Computed values

Calculations on the aqueous cleavage of the Si-O bond of Si(CH3)(OH)2-OSi(OH)3 (a cluster model of a low-k organosilicate) by HF with HCl (3 further explicit waters, etchant at 1 mol/L, its parts already together, associative path) with PBE0-D3(BJ)/SMD//B3LYP-D4 (remark: this method missed its lab check) yield a Gibbs energy of the reactant complex relative to the separated reactants (25 °C) of 4.2 kJ/mol, a Gibbs energy of the first transition state relative to the separated reactants (Si-F forms and 2 H transfers, 25 °C) of 45.8 kJ/mol, a Gibbs energy of the first intermediate relative to the separated reactants (adduct, 25 °C) of 37.7 kJ/mol, a Gibbs energy of the second transition state relative to the separated reactants (H transfer, 25 °C) of 47.1 kJ/mol, a Gibbs energy of the second intermediate relative to the separated reactants (adduct, 25 °C) of 44.1 kJ/mol and a Gibbs energy of the product complex relative to the separated reactants (25 °C) of -6.3 kJ/mol.

With PBE0-D3(BJ)/SMD//B3LYP-D4, we obtain for the Si-O bond cleavage of Si(OH)F2-OH by aqueous HF together with HCl (3 additional explicit water molecules, 1 M preassociated etchant, associative pathway) (remark: this method missed its lab check) a Gibbs energy of the reactant complex relative to the separated reactants (25 °C) of 11.2 kJ/mol, a Gibbs energy of the first transition state relative to the separated reactants (Si-F forms and H transfer, 25 °C) of 42.8 kJ/mol, a Gibbs energy of the first intermediate relative to the separated reactants (adduct, 25 °C) of 17.6 kJ/mol, a Gibbs energy of the second transition state relative to the separated reactants (H transfer, 25 °C) of 29.6 kJ/mol, a Gibbs energy of the second intermediate relative to the separated reactants (adduct, 25 °C) of 9.8 kJ/mol and a Gibbs energy of the third transition state relative to the separated reactants (Si-O breaks, 25 °C) of 25.4 kJ/mol.

With ωB97M-V/SMD//B3LYP-D4, we obtain for Si–N bond cleavage in Si(NHSiH3)(OH)2-NHSiH3 (a silicon nitride cluster model) by HF2⁻ with NH4⁺ in aqueous solution (3 additional explicit water molecules, 1 M preassociated etchant, associative pathway) (remark: this method missed its lab check) a Gibbs energy of the reactant complex relative to the separated reactants (25 °C) of 17.1 kJ/mol, a Gibbs energy of the first transition state relative to the separated reactants (Si-F forms, 25 °C) of 48.8 kJ/mol, a Gibbs energy of the first intermediate relative to the separated reactants (adduct, 25 °C) of 34.1 kJ/mol, a Gibbs energy of the second transition state relative to the separated reactants (H transfer, 25 °C) of 45.0 kJ/mol, a Gibbs energy of the second intermediate relative to the separated reactants (adduct, 25 °C) of -1.4 kJ/mol and a Gibbs energy of the third transition state relative to the separated reactants (Si-N breaks, 25 °C) of 7.1 kJ/mol.

With DLPNO-CCSD(T)/CBS//B3LYP-D4 plus ωB97M-V/SMD solvation, we obtain for the Si-N cleavage reaction in the SiN_x wet etch by aqueous HF (model cluster Si(NH2)3-NH2) (associative pathway, 2 additional explicit waters, etchant concentration 1 mol/L) (remark: this method missed its lab check) a Gibbs energy of the reactant complex relative to the separated reactants (25 °C) of 4.5 kJ/mol, a Gibbs energy of the first transition state relative to the separated reactants (Si-F forms, 25 °C) of 10.3 kJ/mol, a Gibbs energy of the first intermediate relative to the separated reactants (adduct, 25 °C) of -45.2 kJ/mol, a Gibbs energy of the second intermediate relative to the separated reactants (adduct, 25 °C) of -45.0 kJ/mol, a Gibbs energy of the second transition state relative to the separated reactants (Si-N breaks, 25 °C) of -28.5 kJ/mol and a Gibbs energy of the product complex relative to the separated reactants (25 °C) of -94.2 kJ/mol.

With r2SCAN-D4/SMD//B3LYP-D4, we obtain for the breaking of the Al-N bond in a cluster model of AlN, AlF2(H2O)-NHAl(OH)2(H2O), on reaction with HCl in the aqueous phase (3 additional explicit water molecules, 1 M preassociated etchant, incoming ligand binds to the metal first) (remark: this method missed its lab check; includes the metal's uptake of water; the metal may hold too few waters; forms with a further bridge, which can be much lower, were left out) a Gibbs energy of the reactant complex relative to the separated reactants (25 °C) of -40.0 kJ/mol, a Gibbs energy of the first transition state relative to the separated reactants (Al-Cl forms and H transfer, 25 °C) of -4.7 kJ/mol, a Gibbs energy of the intermediate relative to the separated reactants (with the bond whole and a new group other than water on the metal, 25 °C) of -25.8 kJ/mol, a Gibbs energy of the second transition state relative to the separated reactants (Al-N breaks, 25 °C) of 29.7 kJ/mol and a Gibbs energy of the product complex relative to the separated reactants (25 °C) of -80.0 kJ/mol.

With ωB97M-V/SMD//B3LYP-D4, we obtain for the aqueous oxidation of the Ge-Si bond of Ge(OH)2-Si on an edge of a ten-atom cage cut from silicon and capped with H, as on a (100) face, with Si elsewhere (a cluster model of SiGe) by peracetic acid (3 extra explicit H2O, [etchant] = 1 M, multistep oxidation pathway) (remark: this method missed its lab check) a Gibbs energy of the reactant complex relative to the separated reactants (25 °C) of 9.9 kJ/mol, a Gibbs energy of the first transition state relative to the separated reactants (Si-O forms, 25 °C) of 92.0 kJ/mol, a Gibbs energy of the intermediate relative to the separated reactants (with the bond whole, 25 °C) of 70.0 kJ/mol, a Gibbs energy of the second transition state relative to the separated reactants (Ge-O forms, Ge-Si breaks and O-O breaks, 25 °C) of 76.9 kJ/mol and a Gibbs energy of the product complex relative to the separated reactants (25 °C) of -429.0 kJ/mol.

Calculations on the aqueous cleavage of the Si-O bond of Si(OH)3-OB(OH)3⁻ (a cluster model of borosilicate glass) by F⁻ with NH4⁺ (3 additional explicit water molecules, 1 M preassociated etchant, associative pathway) with ωB97M-V/SMD//B3LYP-D4 (remark: this method missed its lab check) yield a Gibbs energy of the reactant complex relative to the separated reactants (25 °C) of 3.6 kJ/mol, a Gibbs energy of the first transition state relative to the separated reactants (Si-F forms, 25 °C) of 44.1 kJ/mol, a Gibbs energy of the first intermediate relative to the separated reactants (adduct, 25 °C) of 35.2 kJ/mol, a Gibbs energy of the second intermediate relative to the separated reactants (adduct, 25 °C) of 36.0 kJ/mol, a Gibbs energy of the third transition state relative to the separated reactants (Si-O breaks, 25 °C) of 42.9 kJ/mol and a Gibbs energy of the product complex relative to the separated reactants (25 °C) of 30.8 kJ/mol.

With ωB97M-V/C-PCM//B3LYP-D4, we obtain for H3PO4-mediated Si–N bond hydrolysis in Si(OH)3–N(CH3)SiH3 (SiCN cluster model) in water (associative pathway, 3 additional explicit waters, etchant concentration 1 mol/L) (remark: this method missed its lab check) a Gibbs energy of the reactant complex relative to the separated reactants (25 °C) of 19.7 kJ/mol, a Gibbs energy of the first transition state relative to the separated reactants (Si-O forms, 25 °C) of 33.2 kJ/mol, a Gibbs energy of the first intermediate relative to the separated reactants (adduct, 25 °C) of 23.9 kJ/mol, a Gibbs energy of the second intermediate relative to the separated reactants (adduct, 25 °C) of 27.4 kJ/mol and a Gibbs energy of the product complex relative to the separated reactants (25 °C) of -48.3 kJ/mol.

Calculations on the aqueous cleavage of the Al-N bond of AlF2(H2O)-NHAl(OH)2(H2O) (a cluster model of AlN) by H2O2 (keeping its O-O bond) (with 3 extra explicit water molecules and 1 M etchant, route where the new group first attaches to the metal) with PBE0-D3(BJ)/SMD//B3LYP-D4 (remark: this method missed its lab check; includes the metal's uptake of water; the metal may hold too few waters; forms with a further bridge, which can be much lower, were left out) yield a Gibbs energy of the reactant complex relative to the separated reactants (25 °C) of -13.2 kJ/mol, a Gibbs energy of the first transition state relative to the separated reactants (Al-O forms, 25 °C) of 9.9 kJ/mol, a Gibbs energy of the intermediate relative to the separated reactants (with the bond whole and a new group other than water on the metal, 25 °C) of -6.1 kJ/mol, a Gibbs energy of the second transition state relative to the separated reactants (Al-N breaks and H transfer, 25 °C) of 46.9 kJ/mol and a Gibbs energy of the product complex relative to the separated reactants (25 °C) of -43.4 kJ/mol.

With r2SCAN-D4/SMD//B3LYP-D4, we obtain for the breaking of the Al-As bond in a cluster model of AlAs, AlCl2(H2O)-AsH2, on reaction with HCl in the aqueous phase (3 additional explicit water molecules, 1 M preassociated etchant, incoming ligand binds to the metal first) (remark: this method missed its lab check; includes the metal's uptake of water; the metal may hold too few waters) a Gibbs energy of the reactant complex relative to the separated reactants (25 °C) of 0.5 kJ/mol, a Gibbs energy of the first transition state relative to the separated reactants (H transfer, 25 °C) of 10.1 kJ/mol, a Gibbs energy of the first intermediate relative to the separated reactants (with the bond whole and no new group other than water on the metal, 25 °C) of -77.1 kJ/mol, a Gibbs energy of the second transition state relative to the separated reactants (Al-Cl forms, 25 °C) of -27.5 kJ/mol, a Gibbs energy of the second intermediate relative to the separated reactants (with the bond whole and a new group other than water on the metal, 25 °C) of -54.8 kJ/mol and a Gibbs energy of the product complex relative to the separated reactants (25 °C) of -82.8 kJ/mol.

With LC-ωPBE-D3(BJ)/SMD//B3LYP-D4, we obtain for the aqueous cleavage of the Ge-H bond of GeH2(GeH3)-H (a cluster model of germanium) by acid hydrolysis with H3O⁺ (adduct-free direct pathway, 1 M etchant, 3 added explicit waters) (remark: this method missed its lab check) a Gibbs energy of the reactant complex relative to the separated reactants (25 °C) of 28.5 kJ/mol, a Gibbs energy of the transition state relative to the separated reactants (Ge-O forms, Ge-H breaks and 2 H transfers, 25 °C) of 149.3 kJ/mol and a Gibbs energy of the product complex relative to the separated reactants (25 °C) of 33.5 kJ/mol.

With ωB97M-V/C-PCM//B3LYP-D4, we obtain for Si–N bond cleavage in SiF3-NHBH2 (a cluster model of SiBN) by HF2⁻ in aqueous solution (associative pathway, 3 additional explicit waters, etchant concentration 1 mol/L) (remark: this method missed its lab check) a Gibbs energy of the reactant complex relative to the separated reactants (25 °C) of 26.8 kJ/mol, a Gibbs energy of the first intermediate relative to the separated reactants (adduct, 25 °C) of -14.4 kJ/mol, a Gibbs energy of the second intermediate relative to the separated reactants (adduct, 25 °C) of 40.0 kJ/mol and a Gibbs energy of the product complex relative to the separated reactants (25 °C) of -92.4 kJ/mol.

With r2SCAN-D4/SMD//B3LYP-D4, we obtain for Sn-O bond breaking by H2O in the water-solvated Sn(OH)3-OSn(OH)3 cluster model of SnO2 (hydrolytic cleavage in neat water with 3 additional explicit waters) (remark: this method missed its lab check; includes the metal's uptake of water; the metal may hold too few waters; forms with a further bridge, which can be much lower, were left out) a Gibbs energy of the reactant complex relative to the separated reactants (25 °C) of -107.2 kJ/mol, a Gibbs energy of the transition state relative to the separated reactants (Sn-O breaks, 25 °C) of -60.1 kJ/mol and a Gibbs energy of the product complex relative to the separated reactants (25 °C) of -71.2 kJ/mol.

With r2SCAN-D4/SMD//B3LYP-D4, we obtain for the aqueous cleavage of the Si-O bond of Si(OH)3-OSn(OH)3 (a cluster model of a silicate of Sn) by H3PO4 (3 further explicit waters, etchant at 1 mol/L, associative path) (remark: this method missed its lab check; includes the metal's uptake of water; the metal may hold too few waters; forms with a further bridge, which can be much lower, were left out) a Gibbs energy of the reactant complex relative to the separated reactants (25 °C) of -59.3 kJ/mol, a Gibbs energy of the first intermediate relative to the separated reactants (adduct, 25 °C) of -29.3 kJ/mol and a Gibbs energy of the third intermediate relative to the separated reactants (adduct, 25 °C) of -16.3 kJ/mol.

Calculations on the aqueous cleavage of the In-P bond of In(OH)2(H2O)-PH2 (a cluster model of InP) by OH⁻ (4 further explicit waters, etchant at 1 mol/L, hydrolysis) with LC-ωPBE-D3(BJ)/SMD//B3LYP-D4 (remark: this method missed its lab check; includes the metal's uptake of water; the metal may hold too few waters) yield a Gibbs energy of the reactant complex relative to the separated reactants (25 °C) of -34.7 kJ/mol, a Gibbs energy of the first transition state relative to the separated reactants (In-P breaks, 25 °C) of 67.5 kJ/mol, a Gibbs energy of the intermediate relative to the separated reactants (with the bond broken and no new group other than water on the metal, 25 °C) of 53.0 kJ/mol, a Gibbs energy of the second transition state relative to the separated reactants (H transfer, 25 °C) of 57.9 kJ/mol and a Gibbs energy of the product complex relative to the separated reactants (25 °C) of -12.0 kJ/mol.

With ωB97M-V/SMD//B3LYP-D4, we obtain for the aqueous cleavage of the Si-O bond of Si-OH at a corner of the cage Si4O6, whose other corners bear H (a cluster model of SiO2) by H3PO4 (3 further explicit waters, etchant at 1 mol/L, associative path) (remark: this method missed its lab check) a Gibbs energy of the reactant complex relative to the separated reactants (25 °C) of 12.3 kJ/mol and a Gibbs energy of the first transition state relative to the separated reactants (Si-O forms, 25 °C) of 39.6 kJ/mol.

With PBE0-D3(BJ)/SMD//B3LYP-D4, we obtain for the aqueous oxidation of the Si-Si bond of SiH-Si under the dimer of a nine-atom cage cut from Si(100) and capped with H (a cluster model of silicon) by peracetic acid (3 extra explicit H2O, [etchant] = 1 M, multistep oxidation pathway) (remark: this method missed its lab check) a Gibbs energy of the reactant complex relative to the separated reactants (25 °C) of 19.8 kJ/mol, a Gibbs energy of the intermediate relative to the separated reactants (with the bond whole, 25 °C) of 79.2 kJ/mol, a Gibbs energy of the second transition state relative to the separated reactants (Si-O forms, Si-Si breaks and O-O breaks, 25 °C) of 95.4 kJ/mol and a Gibbs energy of the product complex relative to the separated reactants (25 °C) of -431.9 kJ/mol.

Calculations on Si–N bond cleavage by aqueous H2F3⁻ in the silicon nitride cluster model Si(NHSiH3)F2-NHSiH3 (associative pathway, 3 additional explicit waters, etchant concentration 1 mol/L) with LC-ωPBE-D3(BJ)/SMD//B3LYP-D4 (remark: this method missed its lab check) yield a Gibbs energy of the reactant complex relative to the separated reactants (25 °C) of 31.4 kJ/mol, a Gibbs energy of the first transition state relative to the separated reactants (Si-F forms and H transfer, 25 °C) of 51.7 kJ/mol, a Gibbs energy of the first intermediate relative to the separated reactants (adduct, 25 °C) of 11.8 kJ/mol, a Gibbs energy of the second transition state relative to the separated reactants (2 H transfers, 25 °C) of 12.4 kJ/mol, a Gibbs energy of the second intermediate relative to the separated reactants (adduct, 25 °C) of -1.4 kJ/mol and a Gibbs energy of the third transition state relative to the separated reactants (Si-F forms and H transfer, 25 °C) of 14.7 kJ/mol.

With r2SCAN-D4/SMD//B3LYP-D4, we obtain for H3O⁺-assisted hydrolysis of GeH3–SiH3 (a cluster mimicking SiGe) at the Ge–Si bond in water (adduct-free direct pathway, 1 M etchant, 3 added explicit waters) (remark: this method missed its lab check) a Gibbs energy of the reactant complex relative to the separated reactants (25 °C) of 33.1 kJ/mol, a Gibbs energy of the transition state relative to the separated reactants (Ge-O forms, Ge-Si breaks and 2 H transfers, 25 °C) of 187.7 kJ/mol and a Gibbs energy of the product complex relative to the separated reactants (25 °C) of 31.9 kJ/mol.

With DLPNO-CCSD(T)/CBS//B3LYP-D4 plus ωB97M-V/SMD solvation, we obtain for the reaction of F⁻(aq) with the low-k SiOCH model cluster Si(CH3)(OH)2-OSiH3 that breaks the Si–O bond (associative pathway, 2 additional explicit waters, etchant concentration 1 mol/L) (remark: this method missed its lab check) a Gibbs energy of the reactant complex relative to the separated reactants (25 °C) of 6.1 kJ/mol, a Gibbs energy of the first transition state relative to the separated reactants (Si-F forms, 25 °C) of 43.2 kJ/mol, a Gibbs energy of the intermediate relative to the separated reactants (adduct, 25 °C) of 25.1 kJ/mol, a Gibbs energy of the second transition state relative to the separated reactants (Si-O breaks, 25 °C) of 48.5 kJ/mol and a Gibbs energy of the product complex relative to the separated reactants (25 °C) of 16.4 kJ/mol.

Calculations on NH3-assisted hydrolysis of the Si–O bond in Si(OH)3-OH in water (associative pathway, 3 additional explicit waters, etchant concentration 1 mol/L) with PBE0-D3(BJ)/SMD//B3LYP-D4 (remark: this method missed its lab check) yield a Gibbs energy of the reactant complex relative to the separated reactants (25 °C) of 12.7 kJ/mol, a Gibbs energy of the first transition state relative to the separated reactants (Si-O forms, 25 °C) of 61.5 kJ/mol, a Gibbs energy of the first intermediate relative to the separated reactants (adduct, 25 °C) of 52.4 kJ/mol, a Gibbs energy of the second intermediate relative to the separated reactants (adduct, 25 °C) of 43.4 kJ/mol, a Gibbs energy of the third intermediate relative to the separated reactants (adduct, 25 °C) of 52.6 kJ/mol and a Gibbs energy of the fourth transition state relative to the separated reactants (Si-O breaks, 25 °C) of 64.4 kJ/mol.

With ωB97M-V/SMD//B3LYP-D4, we obtain for the reaction of the SiO2 model cluster Si(OH)F2-OSi(OH)3 with two molecules of HF in water that breaks the Si–O bond (3 additional explicit water molecules, 1 M preassociated etchant, associative pathway) (remark: this method missed its lab check) a Gibbs energy of the reactant complex relative to the separated reactants (25 °C) of 14.0 kJ/mol, a Gibbs energy of the first transition state relative to the separated reactants (Si-F forms, 25 °C) of 33.4 kJ/mol, a Gibbs energy of the first intermediate relative to the separated reactants (adduct, 25 °C) of 7.8 kJ/mol, a Gibbs energy of the second transition state relative to the separated reactants (3 H transfers, 25 °C) of 16.9 kJ/mol, a Gibbs energy of the second intermediate relative to the separated reactants (adduct, 25 °C) of 9.0 kJ/mol and a Gibbs energy of the third transition state relative to the separated reactants (Si-F forms and H transfer, 25 °C) of 23.5 kJ/mol.

Calculations on the aqueous-phase oxidation by the ClO⁻ anion of the Si-Si bond in SiH(OH)-Si on a silicon (100) surface modeled by an edge of a ten-atom silicon cage with H termination (3 extra explicit H2O, [etchant] = 1 M, multistep oxidation pathway) with LC-ωPBE-D3(BJ)/SMD//B3LYP-D4 (remark: this method missed its lab check) yield a Gibbs energy of the reactant complex relative to the separated reactants (25 °C) of 17.0 kJ/mol, a Gibbs energy of the first transition state relative to the separated reactants (Si-O forms, 25 °C) of 47.5 kJ/mol, a Gibbs energy of the intermediate relative to the separated reactants (adduct, 25 °C) of 29.3 kJ/mol, a Gibbs energy of the second transition state relative to the separated reactants (Si-O forms, Si-Si breaks and O-Cl breaks, 25 °C) of 58.3 kJ/mol and a Gibbs energy of the product complex relative to the separated reactants (25 °C) of -450.0 kJ/mol.

Calculations on H3O⁺-assisted hydrolysis of AlF2(H2O)–OAl(OH)2(H2O) (a cluster mimicking Al2O3) at the Al–O bond in water (hydrolysis reaction, 3 additional explicit waters, etchant concentration 1 mol/L) with LC-ωPBE-D3(BJ)/SMD//B3LYP-D4 (remark: this method missed its lab check; includes the metal's uptake of water; the metal may hold too few waters; forms with a further bridge, which can be much lower, were left out) yield a Gibbs energy of the reactant complex relative to the separated reactants (25 °C) of -41.8 kJ/mol, a Gibbs energy of the transition state relative to the separated reactants (Al-O breaks, 25 °C) of -3.9 kJ/mol and a Gibbs energy of the product complex relative to the separated reactants (25 °C) of -26.0 kJ/mol.

With ωB97M-V/SMD//B3LYP-D4, we obtain for Ti–N bond cleavage in Ti(OH)3-NHTi(OH)3 (a cluster model of an oxidized titanium nitride surface) by H2PO4⁻ in aqueous solution (with 3 extra explicit water molecules and 1 M etchant, route where the new group first attaches to the metal) (remark: this method missed its lab check; includes the metal's uptake of water; the metal may hold too few waters; forms with a further bridge, which can be much lower, were left out) a Gibbs energy of the reactant complex relative to the separated reactants (25 °C) of -34.9 kJ/mol, a Gibbs energy of the first transition state relative to the separated reactants (Ti-O forms, 25 °C) of -21.9 kJ/mol, a Gibbs energy of the first intermediate relative to the separated reactants (with the bond whole and a new group other than water on the metal, 25 °C) of -71.5 kJ/mol, a Gibbs energy of the second transition state relative to the separated reactants (Ti-O forms, 25 °C) of -35.2 kJ/mol, a Gibbs energy of the second intermediate relative to the separated reactants (with the bond whole and a new group other than water on the metal, 25 °C) of -66.7 kJ/mol and a Gibbs energy of the third transition state relative to the separated reactants (Ti-N breaks, 25 °C) of -37.6 kJ/mol.

Calculations on Si–N bond cleavage in Si(NHSiH3)F2-NHSiH3 (a silicon nitride cluster model) by HF2⁻ with NH4⁺ in aqueous solution (3 additional explicit water molecules, 1 M preassociated etchant, associative pathway) with ωB97M-V/SMD//B3LYP-D4 (remark: this method missed its lab check) yield a Gibbs energy of the reactant complex relative to the separated reactants (25 °C) of 24.2 kJ/mol, a Gibbs energy of the first transition state relative to the separated reactants (Si-F forms, 25 °C) of 34.9 kJ/mol, a Gibbs energy of the first intermediate relative to the separated reactants (adduct, 25 °C) of 0.3 kJ/mol, a Gibbs energy of the second transition state relative to the separated reactants (2 H transfers, 25 °C) of 21.5 kJ/mol, a Gibbs energy of the second intermediate relative to the separated reactants (adduct, 25 °C) of -1.7 kJ/mol and a Gibbs energy of the third transition state relative to the separated reactants (Si-F forms, 25 °C) of 11.5 kJ/mol.

With PBE0-D3(BJ)/SMD//B3LYP-D4, we obtain for the B-O hydrolysis step in the dissolution of borosilicate glass by liquid water (cluster model B(OH)2-OSi(OH)3) (associative mechanism, in pure water, 2 extra water molecules treated explicitly) (remark: this method missed its lab check) a Gibbs energy of the reactant complex relative to the separated reactants (25 °C) of 6.1 kJ/mol, a Gibbs energy of the first transition state relative to the separated reactants (B-O forms, 25 °C) of 40.1 kJ/mol, a Gibbs energy of the first intermediate relative to the separated reactants (adduct, 25 °C) of 37.8 kJ/mol, a Gibbs energy of the second transition state relative to the separated reactants (3 H transfers, 25 °C) of 65.3 kJ/mol, a Gibbs energy of the second intermediate relative to the separated reactants (adduct, 25 °C) of 55.2 kJ/mol and a Gibbs energy of the third intermediate relative to the separated reactants (adduct, 25 °C) of 64.2 kJ/mol.

With PBE0-D3(BJ)/SMD//B3LYP-D4, we obtain for the aqueous cleavage of the Si-B bond of Si(OH)3-BH3⁻ (a cluster model of boron-doped silicon) by F⁻ (reactants plus 3 explicit H2O, etchant conc. 1 M, dissociative mechanism) (remark: this method missed its lab check; continuum solvation is poor at so high a charge) a Gibbs energy of the reactant complex relative to the separated reactants (25 °C) of 30.3 kJ/mol, a Gibbs energy of the first transition state relative to the separated reactants (H transfer, 25 °C) of 142.3 kJ/mol, a Gibbs energy of the first intermediate relative to the separated reactants (with the bond whole, 25 °C) of 57.5 kJ/mol, a Gibbs energy of the second transition state relative to the separated reactants (3 H transfers, 25 °C) of 79.0 kJ/mol, a Gibbs energy of the second intermediate relative to the separated reactants (with the bond broken and nothing in its place, 25 °C) of 57.9 kJ/mol and a Gibbs energy of the third transition state relative to the separated reactants (Si-F forms, 25 °C) of 89.5 kJ/mol.

Calculations on the aqueous oxidation of the Si-H bond of Si(OSiH3)3-H (a cluster model of silicon's native oxide) by H2SO5 (3 further explicit waters, etchant at 1 mol/L, its parts already together, multistep oxidation) with ωB97M-V/C-PCM//B3LYP-D4 (remark: this method missed its lab check) yield a Gibbs energy of the reactant complex relative to the separated reactants (25 °C) of 40.9 kJ/mol, a Gibbs energy of the intermediate relative to the separated reactants (adduct, 25 °C) of 89.6 kJ/mol, a Gibbs energy of the second transition state relative to the separated reactants (H-O forms, Si-H breaks, O-O breaks and 2 H transfers, 25 °C) of 135.1 kJ/mol and a Gibbs energy of the product complex relative to the separated reactants (25 °C) of -434.4 kJ/mol.

With ωB97M-V/SMD//B3LYP-D4, we obtain for H2O2/NH3 oxidation of the Ge-H bond in the SiGe cluster model GeH2(SiH3)-H, in water (3 extra waters included explicitly, relative to the preassociated etchant at 1 M, single-step oxidation path) (remark: this method missed its lab check) a Gibbs energy of the reactant complex relative to the separated reactants (25 °C) of 27.4 kJ/mol and a Gibbs energy of the product complex relative to the separated reactants (25 °C) of -330.8 kJ/mol.

With LC-ωPBE-D3(BJ)/SMD//B3LYP-D4, we obtain for solution-phase (water) cleavage of Ge-H in cluster Ge(GeH3)3-H representing Ge, by H2O aided by H3PO4 (adduct-free direct pathway, 1 M etchant, 3 added explicit waters) (remark: this method missed its lab check) a Gibbs energy of the reactant complex relative to the separated reactants (25 °C) of 23.1 kJ/mol, a Gibbs energy of the transition state relative to the separated reactants (Ge-O forms, Ge-H breaks and 3 H transfers, 25 °C) of 157.2 kJ/mol and a Gibbs energy of the product complex relative to the separated reactants (25 °C) of 31.5 kJ/mol.

With ωB97M-V/C-PCM//B3LYP-D4, we obtain for the aqueous cleavage of the Ti-N bond of TiF3-NH2 (a cluster model of the oxidised surface of a nitride of Ti) by HF (3 further explicit waters, etchant at 1 mol/L, a path on which the metal first binds the new group) (remark: this method missed its lab check; includes the metal's uptake of water; the metal may hold too few waters) a Gibbs energy of the reactant complex relative to the separated reactants (25 °C) of -106.8 kJ/mol, a Gibbs energy of the first transition state relative to the separated reactants (Ti-F forms and H transfer, 25 °C) of -71.7 kJ/mol, a Gibbs energy of the intermediate relative to the separated reactants (with the bond whole and a new group other than water on the metal, 25 °C) of -140.7 kJ/mol, a Gibbs energy of the second transition state relative to the separated reactants (Ti-N breaks, 25 °C) of -76.0 kJ/mol and a Gibbs energy of the product complex relative to the separated reactants (25 °C) of -148.4 kJ/mol.